Simulation summary

According to r²SCAN, hydrogen interstitial in low-density a-InGaZnO4 with a density of 5.53 g cm⁻³ (remark: a learned potential made the glass; not checked against measurements; the RPA puts such levels lower in energy; some of its traps are shallow in r2SCAN, and may ionise in a larger cell) has a standard deviation over sites of the transition level (+1/-1) of 0.19 eV and a standard deviation over sites of the transition level (+1/-1, after any downhill hop at each charge) of 0.19 eV.